First-principles data

formula & symmetry & case & method & remark & E$_b$ (Marcus), electron capture, q = +1 [eV] \\
\hline
diamond cubic silicon & #227 & vacancy next to interstitial lithium, total magnetic moment 2 μB for q = +1 and 3 μB for q = 0 & hybrid DFT (HSE06) & the spin is unsure; other motions may carry the capture; one vibration describes it poorly; such barriers missed their lab check, and real ones can be far lower & 0.86 \\
ZB gallium(III) arsenide & - & interstitial iridium, spin-polarized, total moment 2 μB at charge state +1 and 1 μB at charge state 0, not the lowest-energy structure but a metastable one at charge state +1 & DFT (r2SCAN) & the spin is unsure; other motions may carry the capture; from an extrapolated curve; such barriers missed their lab check, and real ones can be far lower & 0.28 \\